Relaxed structures from a DFT study of the aqueous cleavage of the Si-N bond of SiF3-NHSiH3 (a cluster model of silicon nitride) by OH⁻; 6 further explicit waters

They can include metastable forms and fragments. Learned potentials proposed many of the starting structures.

The reactants' complex (3 F, 17 H, 1 N, 7 O and 2 Si atoms, charge -1, singlet), relaxed in B3LYP-D4 in a continuum of water:
30
pbc="F F F"
F -1.712 0.524 1.833
Si -1.547 -1.084 1.736
F -1.53 -1.518 3.291
F -3.027 -1.54 1.279
N -0.3 -1.544 0.815
Si 0.403 -3.03 0.405
O 2.022 1.25 -1.214
O 0.555 2.474 2.212
O 1.913 0.2 1.27
O 0.424 3.408 -0.389
O -1.964 2.02 -0.877
O -0.61 -2.133 -3.453
O -0.381 -0.112 -1.589
H -0.579 -2.941 -2.919
H 0.49 -3.998 1.54
H -0.32 -3.743 -0.692
H 1.795 -2.823 -0.087
H 2.124 0.832 -0.315
H -0.301 2.031 2.323
H 0.5 2.883 1.312
H 1.508 0.992 1.692
H 1.148 -0.42 1.144
H 1.061 2.765 -0.77
H 2.874 1.15 -1.664
H -2.249 1.799 0.024
H -1.456 1.221 -1.17
H -0.364 -0.616 -0.726
H -0.515 -1.402 -2.795
H -0.456 3.017 -0.599
H 0.493 0.339 -1.617

The products' complex (3 F, 17 H, 1 N, 7 O and 2 Si atoms, charge -1, singlet), relaxed in B3LYP-D4 in a continuum of water:
30
pbc="F F F"
F -3.409 -1.389 -1.033
Si -2.154 -1.21 0.014
F -2.436 -2.792 0.597
F -1.947 0.395 -0.574
N 1.005 -0.092 -2.048
Si 0.166 0.766 -3.31
O -0.637 -1.656 -0.483
O -0.337 2.505 0.279
O 1.113 -2.567 1.381
O 1.755 -0.045 2.361
O 2.266 1.507 0.195
O -0.701 1.206 2.73
O -2.477 -0.568 1.531
H -1.355 0.561 2.375
H -0.907 -0.103 -3.854
H -0.419 1.993 -2.726
H 1.043 1.159 -4.448
H 0.478 -2.306 0.667
H 1.845 -3.004 0.921
H -0.104 -1 -1.022
H 0.871 0.347 2.567
H 1.535 0.491 -1.389
H 1.616 -0.848 -2.365
H 0.597 2.213 0.169
H 2.172 0.931 1.001
H -0.871 1.784 -0.11
H 1.561 -0.955 2.034
H -0.566 1.813 1.966
H -2.702 -1.246 2.186
H 2.998 2.112 0.386

An intermediate (3 F, 17 H, 1 N, 7 O and 2 Si atoms, charge -1, singlet), relaxed in B3LYP-D4 in a continuum of water:
30
pbc="F F F"
F -0.315 3.766 0.174
Si -0.429 2.184 -0.269
F -0.312 1.757 1.423
F -0.562 2.644 -1.905
N -1.992 1.417 -0.315
Si -2.992 1.033 1.054
O 2.5 -2.097 -0.566
O 0.398 -0.607 2.683
O 2.643 0.094 1.176
O 0.028 -2.54 0.739
O -1.329 -1.289 -1.346
O 1.019 1.43 -0.607
O 1.167 -0.569 -2.401
H -2.512 1.59 -1.176
H -3.154 2.157 2.012
H -2.486 -0.141 1.803
H -4.336 0.693 0.518
H 3.182 -2.7 -0.899
H 0.018 0.206 2.297
H 1.975 -0.184 1.843
H 2.741 -0.696 0.6
H 1.531 1.018 0.131
H -0.532 -2.125 0.039
H 0.191 -1.312 2.021
H -1.564 -0.401 -0.997
H -0.518 -1.121 -1.874
H 1.146 0.259 -1.852
H 2.13 -1.633 -1.356
H 0.925 -2.529 0.344
H 1.439 -0.301 -3.292

An intermediate (3 F, 17 H, 1 N, 7 O and 2 Si atoms, charge -1, singlet), relaxed in B3LYP-D4 in a continuum of water:
30
pbc="F F F"
F -3.324 -1.326 -1.393
Si -1.764 -1.288 -0.772
F -1.183 -0.905 -2.267
F -1.9 -2.879 -0.371
N 0.113 -1.47 -0.238
Si 0.998 -2.947 -0.754
O -2.098 -0.116 0.295
O -0.928 3.074 -0.178
O 2.023 1.91 1.277
O -0.48 1.26 1.734
O 0.328 -1.082 2.655
O -0.208 1.882 -2.523
O 1.911 0.633 -1.185
H 0.168 -1.422 0.801
H 0.703 -4.022 0.214
H 0.561 -3.312 -2.117
H 2.444 -2.634 -0.746
H 0.658 -0.645 -0.565
H -1.419 0.383 0.878
H -1.872 3.284 -0.132
H 1.074 1.68 1.532
H 2.581 1.407 1.889
H -0.773 2.401 0.552
H -0.932 1.669 2.486
H 1.267 -1.022 2.882
H 0.061 -0.149 2.383
H -0.547 2.312 -1.696
H -0.713 1.057 -2.605
H 1.246 1.143 -1.701
H 2.006 1.122 -0.334

An intermediate (3 F, 17 H, 1 N, 7 O and 2 Si atoms, charge -1, singlet), relaxed in B3LYP-D4 in a continuum of water:
30
pbc="F F F"
F 2.978 -0.325 -1.923
Si 1.888 0.275 -0.837
F 2.315 0.145 0.762
F 2.669 1.777 -0.899
N 1.366 -1.683 -0.624
Si 0.962 -2.576 -2.125
O 0.727 2.102 2.286
O -1.51 0.455 2.635
O -1.843 -0.609 -1.064
O -0.882 -1.826 1.298
O -0.479 2.853 -0.085
O -2.87 1.517 0.42
O 0.424 0.721 -1.248
H 2.144 -2.16 -0.153
H 2.202 -3.235 -2.586
H -0.07 -3.59 -1.813
H 0.461 -1.635 -3.144
H 1.405 1.492 1.948
H -1.684 -1.183 -0.288
H -0.697 1.013 2.606
H -0.968 -0.12 -1.169
H 0.587 -1.718 0.057
H -1.131 -2.608 1.811
H -1.092 -1.04 1.869
H 0.341 2.504 1.471
H -2.139 2.147 0.23
H -2.079 0.841 1.927
H -2.642 0.745 -0.152
H -0.094 2.068 -0.61
H -0.288 3.65 -0.6

An intermediate (3 F, 17 H, 1 N, 7 O and 2 Si atoms, charge -1, singlet), relaxed in B3LYP-D4 in a continuum of water:
30
pbc="F F F"
F 0.653 -0.06 3.333
Si -0.164 -0.533 1.896
F -1.221 0.812 2.1
F -1.173 -1.538 2.841
N -0.991 -0.921 0.32
Si -2.635 -0.49 0.018
O 1.021 0.787 1.034
O -0.883 2.582 -2.296
O 2.667 -0.001 -0.986
O -0.432 2.941 0.376
O 2.262 -2.635 -0.585
O 0.09 0.07 -2.085
O 1.046 -1.751 1.595
H -0.803 -1.887 0.046
H -3.599 -0.778 1.119
H -2.775 0.951 -0.313
H -3.102 -1.262 -1.169
H 0.552 1.605 0.71
H 3.59 0.294 -1.002
H -1.821 2.518 -2.53
H 2.68 -0.992 -0.921
H -0.249 -0.255 -1.202
H -0.677 2.865 -0.581
H -1.168 2.533 0.863
H 1.603 -2.947 -1.224
H 1.739 -2.359 0.221
H -0.554 1.642 -2.28
H 1.051 0.169 -1.934
H 1.67 -1.833 2.328
H 1.621 0.474 0.31

An intermediate (3 F, 17 H, 1 N, 7 O and 2 Si atoms, charge -1, singlet), relaxed in B3LYP-D4 in a continuum of water:
30
pbc="F F F"
F 2.403 -0.183 -2.147
Si 1.722 0.507 -0.723
F 3.21 0.231 0.09
F 2.256 2.051 -1.204
N 1.26 -1.368 -0.171
Si 1.605 -2.688 -1.333
O 0.997 1.098 0.766
O -0.899 -0.144 2.343
O -2.426 0.246 -0.917
O -1.72 -2.012 0.395
O -0.527 3.328 0.547
O -2.688 1.81 1.42
O 0.173 0.648 -1.504
H 1.747 -1.546 0.714
H 3.06 -2.789 -1.546
H 1.121 -3.949 -0.716
H 0.85 -2.442 -2.576
H 1.677 1.276 1.431
H -2.111 -1.264 -0.13
H -0.2 0.268 1.777
H -1.471 0.429 -1.122
H 0.26 -1.407 0.069
H -2.439 -2.646 0.536
H -1.223 -0.894 1.8
H 0.081 2.542 0.612
H -2.006 2.465 1.141
H -2.153 1.119 1.875
H -2.625 0.83 -0.15
H 0.242 0.516 -2.459
H -0.178 3.969 1.183

An intermediate (3 F, 17 H, 1 N, 7 O and 2 Si atoms, charge -1, singlet), relaxed in B3LYP-D4 in a continuum of water:
30
pbc="F F F"
F 0.744 0.627 -2.899
Si 1.325 0.895 -1.327
F 2.867 0.318 -1.761
F 1.752 2.481 -1.727
N 0.8 -0.974 -0.95
Si 2.126 -2.155 -0.665
O 1.76 1.089 0.34
O 0.676 0.253 2.629
O -2.468 0.154 -1.706
O -3.02 -0.086 0.756
O -1.378 1.794 1.458
O -0.958 -1.634 1.338
O -0.374 1.422 -0.902
H 0.149 -1.036 -0.142
H 3.057 -1.616 0.341
H 1.493 -3.389 -0.14
H 2.787 -2.455 -1.949
H 2.691 1.325 0.453
H -2.813 0.041 -0.731
H 1.17 0.537 1.812
H -0.65 1.613 0.06
H 0.239 -1.296 -1.747
H -3.915 -0.207 1.102
H 1.288 0.351 3.372
H -0.758 1.359 2.077
H -0.425 -1.083 1.946
H -1.789 -1.095 1.166
H -3.108 0.727 -2.152
H -1.168 0.942 -1.328
H -2.098 1.096 1.275
